Simulation summary

Crystal; Space group; Case; Functional; Theoretical E_gap [eV]
Ga2AlN2P; Imm2; +1.5% biaxial strain in the (100) plane, other dimensions held; r2SCAN+D4; 0.37